Simulation summary

FeRh5Pt4 (No. 123), Ni_Pt (site 2 of 2), 12.5% Ni substitution by AM05 (remark: not the ground state) => density of states within about 0.4 eV of the Fermi level 1.490 states/eV per atom, spin polarisation near the Fermi level 1.78 %, net spin moment of the cell 5.694 μB, largest spin moment on one atom 2.424 μB
Y2Pt2Bi (P4/mbm), (100) surface, 15.8 Å film by PBEsol => work function 3.35 eV
Cr3Ge (Pm-3n), Ag substituting for Cr, 1 in 24 by PBEsol => substitution energy 2.99 eV
LaPtAs (I41md), (110) surface, 5.9 Å film by r²SCAN => electron affinity 3.30 eV
BeCd4Te5 (Cm), Se substituting for Te (next to 1 Be), 1 in 15 by r²SCAN+SOC (remark: doubtful: it includes the strain energy of another functional's geometry) => substitution energy -0.46 eV
Ga4Al2N3P3 (P2), neutral Al vacancy (site 2 of 2), 24-atom cell, from the pure elements by r²SCAN+rVV10 => defect formation energy 3.75 eV
LaIrAs2(11-20) (No. 166), t_film = 10.2 Å by r²SCAN => work function 3.74 eV
InGa3Al4Sb8 (No. 5) by HSE06 => density 4.886 g/cm³, mean distance to the nearest neighbour 2.674 Å, lattice constant a 12.40 Å, lattice constant b 12.41 Å, lattice constant c 8.772 Å, β of the conventional cell 134.9 °